Formula & Space group & Case & Method & Remark & Result \\
\hline
bare Ru(0001) surface & - & RuO4 adsorbed on a full inhibitor layer of HCOOH (bound by HCOOH → CHO2* + ½ H2; 7.6 per nm²), less one molecule per cell,, at a gas pressure of 10 Pa, in a 1.57 nm² simulation cell & transition-state theory on rev-vdW-DF2//r2SCAN+rVV10 & not checked against measurements; the inhibitors move aside, over an unknown barrier; with estimated vibrations & log10 of the equilibrium fractional coverage by the intact molecule, ignoring reactions (250 °C) 0.0 \\
HCO* → CH* + O* on Cu(111) & - & - & optB88-vdW//rev-vdW-DF2 & the same calculation in rev-vdW-DF2 missed its lab check & activation barrier from the adsorbed reactant 1.54 eV \\
amorphous InGaZnO4 & - & Zn atom (bonded to 4 O; 3.62 Å from the defect) at an O vacancy (charge +2; the missing O was bonded to 2 Ga and 1 Zn; nearest metals Ga at 1.6 Å, Zn at 1.9 Å, Zn at 2.5 Å, Ga at 2.8 Å and Zn at 3.1 Å) & LAK on r2SCAN geometries & such values missed their lab check; a learned potential made the glass; includes a lasting rearrangement of the glass & quadrupole coupling C_Q of ⁶⁷Zn -16.7 MHz \\
interstitial H atom in the vicinity of the a-SiO2/a-InGaZnO4 interface & - & z = 0.3 Å into a-SiO2 (z = 0 at interface 2), nearest bonded atoms 1 O at q = +1, 1 In and 1 Zn at q = -1 & HISS & one site in one model; one charge is only metastable; its depth differs with its charge; the same calculation in HSE06 missed its lab check & transition level above valence band of amorphous InGaZnO4 (+1/-1) 3.94 eV \\
ligand-exchange equilibrium [WOF4(OH)]⁻ + HF ⇌ [WOF5]⁻ + H2O in water & - & - & PBE0-D3(BJ)/SMD//B3LYP-D4 with 12 explicit outer waters & not checked against measurements, and ωB97M-V/SMD's mean absolute error on binding constants is 1.8 log units & log10 of the equilibrium constant at 25 °C -0.6 \\
CH3CH(CH2)OH* → CH3C(CH2)OH* + H* on Mo(110) & - & - & r2SCAN+rVV10//rev-vdW-DF2 & the same calculation in rev-vdW-DF2 missed its lab check & activation barrier from the adsorbed reactant 0.27 eV \\
In_4 on H-terminated Si(100)-(2×1), one H per dimer atom & - & putative global minimum, unreacted with the surface & rev-vdW-DF2 & the same calculation in r2SCAN+rVV10 missed its lab check; rests on an intact structure that is metastable against reacting with the surface; the flat form isn't level & binding energy per atom against isolated adatoms (positive if bound) 0.42 eV; energy to detach one atom as an isolated adatom 0.68 eV; binding energy per atom against free atoms (positive if bound) 1.51 eV; energy to split into adsorbed clusters of 2 and 2 atoms 0.74 eV \\
individual Rh atom on an uncovered MgO(100) substrate & - & - & r2SCAN+rVV10 & this method missed its lab check on barriers & hopping diffusion barrier in the easiest direction 0.139 eV \\
SiH3-covered Si-terminated ZrSi2(021) (c < a < b setting) & - & in-plane cell area 0.92 nm² & rev-vdW-DF2 & not checked against measurements & mean formation energy per adsorbate (7.6 per nm², against SiH4(g) and H2(g)) -0.47 eV \\
Rh & Fm-3m & interstitial F, most stable site, F next to 4 Rh, F taken from F2 gas & PBEsol on rescaled r2SCAN geometries & not checked against measurements & solution energy (without zero-point energy) 3.06 eV; solution energy (with zero-point energy from r2SCAN) 3.12 eV \\
NiSi2 & Fm-3m & free-standing 1.24 nm thick (111) film, 12 atomic layers, both faces Si-terminated and cut 0.78 Å above the next Ni layer & PBEsol on rescaled r2SCAN geometries & - & density of states at the Fermi level 0.357 states/(eV atom) \\
5-atom Rh cluster on the hydroxylated α-Al2O3(0001) surface (bridging OH density 15.3 nm⁻²) & - & putative global minimum, unreacted with the surface & GGA-PBEsol & the same calculation in r2SCAN+rVV10 missed its lab check & binding energy per atom against isolated adatoms (positive if bound) 2.33 eV; energy to detach one atom as an isolated adatom 3.61 eV; energy per atom relative to the bulk metal 2.81 eV; binding energy per atom against free atoms (positive if bound) 3.87 eV; energy to split into adsorbed clusters of 3 and 2 atoms 4.55 eV \\
gas-phase reaction PtMe2(cod) + SiH4 → PtHMe(cod) + SiH3Me & - & cod: 1,5-cyclooctadiene & ωB97M-V//PBE0-D3(BJ) & not checked against measurements & reaction enthalpy at 298 K -36.3 kJ/mol; Gibbs energy of reaction at 298 K and 1 bar -43 kJ/mol; Gibbs energy of reaction at 500 K and 1 bar -49 kJ/mol; Gibbs energy of reaction at 700 K and 1 bar -54 kJ/mol \\
free-standing wurtzite (P6_3mc) ZnO(0001) slab with 6 cation layers & - & bare, faces named by its polarization as cut & r2SCAN+rVV10 & not checked against measurements; the film left that phase as it relaxed, and what it became depends on the search & excess stress per face along the cell's 3.23 Å edge (positive if tensile) -13.20 N/m; excess stress per face perpendicular to the cell's 3.23 Å edge (positive if tensile) -13.21 N/m; magnitude of the shear excess stress per face along the cell's 3.23 Å edge 0.00 N/m \\
the gas-phase dissociative ionization e⁻ + SnHF → SnH + F⁺ + 2 e⁻ & - & - & B2GP-PLYP-D3(BJ)//ωB97X-D3(BJ) & not checked against measurements & thermochemical threshold energy at 0 K 22.28 eV \\
amorphous SiO2 with 4.1 OH/nm² & - & reaction O-H* + Ru(EtCp)2 → O-Ru(EtCp)* + EtCpH (Ru(EtCp)2 = bis(ethylcyclopentadienyl)ruthenium) at a full inhibitor layer of acetic acid (bound by AcOH + OH* → C2H3O2* + H2O; 3.4 per nm²), less one molecule per cell,, A = 1.45 nm² per cell & rev-vdW-DF2//r2SCAN+rVV10 & not checked against measurements; one patch of a glass that a learned potential made; the slab has a lower form & transition-state energy (relative to the separated reactants) 1.18 eV; activation barrier (from the adsorbed state) 1.87 eV; reaction energy (from the separated reactants to the adsorbed products) 0.50 eV; reaction energy (from the separated reactants to the separated products) 1.74 eV \\
amorphous In-Ga-Zn oxide (In:Ga:Zn = 1:1:4) & - & O atom (bonded to 4 Zn; 3.91 Å from the defect) at an O vacancy (charge +2; the missing O was bonded to 4 Zn; nearest metals Zn at 2.0 Å, Zn at 2.1 Å, Zn at 2.2 Å, Zn at 2.8 Å and Zn at 3.3 Å) & r²SCAN & not checked against measurements; a learned potential made the glass; without the cell's charged background, about 0.2 eV higher per unit of positive charge; with the core hole its sign may differ & initial-state O 1s binding-energy shift (relative to its element's mean in the defect-free film) -0.36 eV; initial-state O 1s binding-energy shift (relative to the same atom without the defect) 0.23 eV \\
O-MoO2Cl*-bearing amorphous Ta2O5 surface with 4.7 OH per nm², made by O-H* + MoO2Cl2 → O-MoO2Cl* + HCl & - & H2 adsorbed, A = 1.27 nm² per cell & transition-state theory on HSE06-D3(BJ)//r2SCAN+rVV10 & not checked against measurements; one patch of a glass that a learned potential made; the precursor's own reaction is doubtful; the reference surface relaxed to a lower form; the slab has a lower form & log10 of the rate constant of molecular desorption in s⁻¹ (150 °C) 12.7; log10 of the rate constant of molecular desorption in s⁻¹ (250 °C) 12.8; log10 of the rate constant of molecular desorption in s⁻¹ (350 °C) 12.8; log10 of the rate constant of molecular desorption in s⁻¹ (450 °C) 12.8 \\
*SiH2N(C(CH3)(NCH3))(CH3) dissociation to *SiHN(C(CH3)(NCH3))(CH3) + *H on the Si termination of RhSi(011) (MnP-type cell with b < a < c) & - & - & harmonic transition-state theory on r2SCAN+rVV10//rev-vdW-DF2 & the same calculation in rev-vdW-DF2 missed its lab check on barriers & log10 of the forward rate constant in s⁻¹ (200 °C) 9.6; log10 of the forward rate constant in s⁻¹ (300 °C) 10.3; log10 of the forward rate constant in s⁻¹ (400 °C) 10.7; log10 of the backward rate constant in s⁻¹ (300 °C, per site at unit coverages) 9.1 \\
the gas-phase dissociative ionization e⁻ + BHF → BF⁺ + H + 2 e⁻ & - & - & CCSD(T)//ωB97X-D3(BJ) & not checked against measurements & thermochemical threshold energy at 0 K 13.06 eV \\
the aqueous cleavage of the Si-N bond of Si(NH2)3-N(CH3)SiH3 (a cluster model of SiCN) by H3PO4 & - & 3 further explicit waters, etchant at 1 mol/L, associative path & ωB97M-V/SMD//B3LYP-D4 & this method missed its lab check & Gibbs energy of the third intermediate relative to the separated reactants (adduct, 25 °C) -54.9 kJ/mol; Gibbs energy of the fourth transition state relative to the separated reactants (Si-N breaks, 25 °C) -33.8 kJ/mol; Gibbs energy of the product complex relative to the separated reactants (25 °C) -54.7 kJ/mol \\
elementary step AlH3* + RhCl3* → AlH3Cl* + RhCl2* on Al/Rh-terminated RhAl(110) & - & - & optB88-vdW//rev-vdW-DF2 & the same calculation in rev-vdW-DF2 missed its lab check; no saddle, as the path falls straight to the products; the top lies below the separated reactants or products & energy of the proposed path's top above the separately adsorbed reactants -0.06 eV \\
amorphous HfO2 with 6.7 OH/nm² & - & reaction HfCl4 → HfCl3* + Cl* at a full inhibitor layer of methanesulfonic acid (bound by MeSO3H + OH* → CH3SO3* + H2O; 4.2 per nm²), less one molecule per cell,, A = 1.19 nm² per cell & r2SCAN+rVV10 & one patch of a glass that a learned potential made; the reference layer relaxed to a lower form & Bader charge of the reacting O atom at the transition state -1.32 e; Bader charge of the reacting Cl atom at the transition state -0.70 e \\
N(CH3)2 on the Si-terminated C49-TiSi2(021) surface (a < c < b) & - & - & RPBE//rev-vdW-DF2 & the same calculation in rev-vdW-DF2 missed its lab check & formation energy (against CH4(g), NH3(g) and H2(g)) 1.90 eV \\